freestanding monolayer 2H-WS$_{2}$ with NH at the S site / hybrid DFT (HSE06) (remark: such sites, shapes and spins missed their lab check) / total magnetic moment (spin only) in charge state 0 0.0 μ_B
bare Al(111) facet, reaction MoF6 → MoF5* + F* (dissociative adsorption), 1.10 nm² cell / transition-state theory on RPBE//r2SCAN+rVV10 (remark: r2SCAN+rVV10 missed its lab check on barriers; a barrierless path may exist) / log10 of the rate coefficient in s⁻¹ for crossing the barrier out of the adsorbed state at 100 °C 8.0 / log10 of the rate coefficient in s⁻¹ for crossing the barrier out of the adsorbed state at 200 °C 9.1 / log10 of the rate coefficient in s⁻¹ for crossing the barrier out of the adsorbed state at 300 °C 9.7 / log10 of the rate coefficient in s⁻¹ for crossing the barrier out of the adsorbed state at 400 °C 10.2
Al$_{2}$O$_{3}$ on (0001) Al$_{0.25}$Ga$_{0.75}$N, N atom (bonded to 1 Al at 1.91 Å and 3 Ga at 1.94 to 1.97 Å; 3.2 Å from the defect's centre; 6.1 Å into the Al0.25Ga0.75N from the interface at the N face (000-1) of Al0.25Ga0.75N) at an N vacancy (charge +1; 6.1 Å into the Al0.25Ga0.75N from the interface at the N face (000-1) of Al0.25Ga0.75N) in a stack / HSE06 ΔSCF (remark: atoms' shifts narrowly missed their lab check; one small model of the interface; the glass has partly ordered) / defect-induced shift in the N 1s binding energy of the same atom 0.43 eV
fluorinated bixbyite In$_{2}$O$_{3}$(111), F areal density 3.4 × 10¹⁴ cm⁻², reaction In* + 3 F* + Sn(acac)2(g) → In vacancy + InF2(acac)(g) + SnF(acac)(g) at a top In atom (originally bonded to 3 O and 3 F), 1.78 nm² cell / r2SCAN+rVV10 (remark: this method missed its lab check on which materials etch) / ΔE$_{overall}$ per atom removed 5.47 eV
gaseous NCO, name: the neutral radical of the isocyanato ligand / ωB97M-V without VV10//ωB97X-D3(BJ) / μ 0.68 D
an isolated pair of neutral Br and Hf atoms, lowest electronic state found, spin-unrestricted / scalar-relativistic r2SCAN / ⟨S²⟩ value at R = 0.35 Å 0.75 / ⟨S²⟩ value at R = 0.4 Å 0.75 / ⟨S²⟩ value at R = 0.45 Å 0.75 / ⟨S²⟩ value at R = 0.5 Å 0.75 / ⟨S²⟩ value at R = 0.6 Å 0.75 / ⟨S²⟩ value at R = 0.7 Å 0.75
Al in place of one Ti atom 4.2 Å below the Si-terminated C49-TiSi2(021) surface, axes a < c < b / rev-vdW-DF2 (remark: the real surface would probably be partly covered by its own adatoms) / height h of Al above the top atoms of the bare surface -4.09 Å / off-center displacement of Al 0.10 Å / minimum Al–Si interatomic distance 2.57 Å / minimum Al–Ti interatomic distance 3.12 Å / Bader charge on Al 1.75 e / maximum host-atom displacement 0.07 Å
dissociative attachment of a free electron to Si(SiCl$_{3}$)Cl (gas phase, products Si(SiCl$_{3}$)⁻ and Cl) / CCSD(T)//ωB97X-D3(BJ) (remark: not checked against measurements) / thermodynamic energy threshold E$_{thr}$ at 0 K 1.70 eV
fcc Cu bicrystal with an asymmetric 52.2° Σ75 boundary (3 $\bar{4}$ 0)∥(2 $\bar{1}$1 10) and interstitial O at the boundary, site ranked 13 of 96 from the most stable by a learned potential, 1.04 solute atoms per nm² / DFT (r2SCAN) (remark: may depend on the cell's size) / d$_{min}$(O-Cu) 1.96 Å / net Bader charge of the O solute atom -1.12 e / volume of the O solute's Voronoi cell 9.3 Å^3
decomposition of chemisorbed or physisorbed N(CH$_{3}$)$_{2}$ to surface-bound CH$_{3}$NCH$_{2}$ and H on Ni/Si-terminated NiSi(111) / harmonic transition-state theory on rev-vdW-DF2 (remark: this method missed its lab check on barriers) / lg(k$_{fwd}$/s⁻¹) at 200 °C 3.7 / lg(k$_{fwd}$/s⁻¹) at 300 °C 5.2 / lg(k$_{fwd}$/s⁻¹) at 400 °C 6.2 / log10 k$_{b}$ (s⁻¹ per site, unit coverages) at 300 °C 1.0
amorphous In-Ga-Zn oxide (In:Ga:Zn = 4:2:3), In atom (bonded to 5 O and 1 H; to 6 O without the defect; 1.92 Å from the defect) at an O vacancy holding one H (charge +1; as H on metal; the missing O was bonded to 2 In and 1 Ga; nearest metals Ga at 1.6 Å, In at 2.1 Å, In at 2.9 Å, In at 3.1 Å and Ga at 3.2 Å) / LAK on r2SCAN geometries (remark: such values missed their lab check, which had only other elements; a learned potential made the glass) / ¹¹⁵In quadrupole coupling C_Q (eQV_zz/h) -258 MHz
transformation of H$_{3}$PO$_{4}$ plus GeH$_{2}$(OH)(GeH$_{3}$) into H$_{2}$O plus P(O)(OH)$_{2}$(OGeH$_{2}$GeH$_{3}$) under aqueous conditions, undissociated molecules at 1 mol/L in pure water, no explicit solvent / r2SCAN-D4/SMD//B3LYP-D4 (remark: checked against only a few measurements) / ΔG at 25 °C -10.6 kJ/mol
I-atom loss on electron ionization of gaseous SiHI (products: SiH⁺ + I + 2 e⁻) / B2GP-PLYP-D3(BJ)//ωB97X-D3(BJ) (remark: not checked against measurements) / thermodynamic energy threshold E$_{thr}$ at 0 K 10.85 eV
α-cristobalite SiO$_{2}$(101) surface with 4.9 single silanol groups per nm², band of the torsion of OH bonded to Hf (one mode per cell) at the reacting site before the step Hf-O-H* + ZrCl4 → Hf-O-ZrCl3* + HCl (earlier: HfCl4 binds at O-H and loses Cl as HCl, then H2O replaces the grafted group's Cl with OH, releasing HCl (three times)), 1.6 nm² cell / DFT-PBEsol (remark: such values missed their lab check in r2SCAN+rVV10; less sure, as it couples to atoms that were held) / harmonic frequency 419 cm^-1
beta-gallium sesquioxide in C2/m, #12, substitutional nitrogen on the oxygen site next to an oxygen vacancy, charge -1, on the O site with 3 Ga at 1.84 to 1.94 Å and the O site with 4 Ga at 1.87 to 2.07 Å / DFT (r2SCAN) (remark: such values missed their lab check) / initial-state ΔBE(O 1s) w.r.t. perfect crystal (one atom at r = 3.8 Å from defect center, 3rd highest value of 3 site types at this r) -0.60 eV / O 1s BE shift vs. defect-free bulk in the initial-state approximation (single atom 3.8 Å from the defect centre, 2nd highest in value of 3 environments at this distance) -0.53 eV / average O 1s BE shift vs. the defect-free crystal in the initial-state approximation (2 atoms 3.8 Å from the defect centre, highest-valued of 3 groups at this distance) -0.38 eV / initial-state ΔBE(O 1s) vs. defect-free crystal (single atom at r = 3.9 Å from defect center) -0.50 eV / initial-state ΔBE(O 1s) vs. defect-free crystal (single atom at r = 4.3 Å from defect center) -0.35 eV / initial-state ΔBE(O 1s) vs. defect-free crystal (single atom at r = 4.4 Å from defect center) -0.49 eV
AlN(0001) surface terminated by NH$_{2}$ on three quarters of the top Al and by NH$_{3}$ on the remaining quarter, reaction N-H* + MoOF4 → N-MoF4(OH)*, 1.00 nm² cell, gas at 10 Pa / transition-state theory on optB88-vdW//r2SCAN+rVV10 (remark: r2SCAN+rVV10 missed its lab check on sticking probabilities; a lower path may exist; includes a surface proton's move; other bonds change too; the polar slab has an unscreened field; the product can fall back, so it assumes a further step that takes 1 s; with estimated vibrations) / log10 of the net rate per site in s⁻¹ at 150 °C, for this reaction in the absence of competing ones -0.8 / log10 of the net rate per site in s⁻¹ at 250 °C, for this reaction in the absence of competing ones -3.1 / log10 of the net rate per site in s⁻¹ at 350 °C, for this reaction in the absence of competing ones -4.7 / log10 of the net rate per site in s⁻¹ at 450 °C, for this reaction in the absence of competing ones -5.8